compound, space group, theory, calculated band gap [eV]
Pd-Au-In compound Pd2AuIn4, #12, mBEEF, 0.0